Computed values

formula	space group	functional	remark	excess enthalpy over a mechanical mixture of R-3 MnBi2FeO6 and R-3 MnSc2FeO6 [meV atom⁻¹]
MnScBiFeO6	R3	CHGNet 0.3.0 (machine-learned potential)	doubtful: the cell and its end members may not have kept one structure	21.37